DFT results

Within DFT-PBEsol, interstitial Cu in AlSb (F-43m) (charge +1) (remark: its small supercell probably lowers the symmetry; rough, as an atom is too loosely held to be harmonic) is found to have a Cu–Al stretching force constant for the 3 nearest Al neighbors of 1.6 eV/Å² and a Cu–Sb stretching force constant for the 3 nearest Sb neighbors of 3.0 eV/Å².